First-principles data

| crystal | space group | theory | energy of mixing from Cs2MgSi and Cs2MgSn in the Cmcm structure [meV/atom] |
|---|---|---|---|
| Cs4Mg2SnSi | Amm2 | vdW-DF | 0.488 |